Calculated properties

HSE06 hybrid DFT run on substitutional chlorine impurity (Cl_O) in amorphous In-Ga-Zn-O of composition In:Ga:Zn = 4:1:1, n-type limit (EF at the CBM), references ½Cl2 and ½O2 (remark: a learned potential made the glass; not checked against measurements; some sites trap no further electrons) finished: site-to-site standard deviation of the formation energy in charge state +1 = 0.44 eV
DD-PBE0 run on N_O in low-density a-InGaZnO4 (4.75 g/cm³), n-type limit (EF at the CBM), references ½N2 and ½O2 (remark: a learned potential made the glass; not checked against measurements, and a related check on crystals missed) finished: site-to-site standard deviation of the formation energy in charge state +1 = 0.51 eV, site-to-site standard deviation of the formation energy in charge state -1 = 0.32 eV
HSE06 hybrid DFT run on O vacancy holding two H in amorphous In-Zn oxide (In:Zn = 1:1), n-type limit (EF at the CBM), references ½O2 and ½H2 (remark: a learned potential made the glass; not checked against measurements) finished: site-to-site standard deviation of the formation energy in charge state +2 = 0.21 eV, site-to-site standard deviation of the formation energy in charge state 0 = 0.48 eV
r2SCAN meta-GGA run on substitutional nitrogen impurity (N_O) in amorphous In-Ga-Zn-O of composition In:Ga:Zn = 5:1:3, n-type limit (EF at the CBM), references ½N2 and ½O2 (remark: a learned potential made the glass; not checked against measurements, and a related check on crystals missed) finished: site-to-site standard deviation of the formation energy in charge state +1 = 0.34 eV, site-to-site standard deviation of the formation energy in charge state -1 = 0.41 eV